Computed values

Within r2SCAN meta-GGA, the (11-20) surface of KLiRhF6 (P312) (10.5 Å thick layer) is found to have a magnetization M of 0.11 μ_B/atom.